First-principles data

monoclinic BaMgC2N4 (P2/m, no. 10) | PBEsol (remark: doubtful: the cell and its end members may not have kept one structure) | energy relative to the composition-weighted average of MgCN2 and BaCN2 in their R-3m forms: 93.11 meV atom⁻¹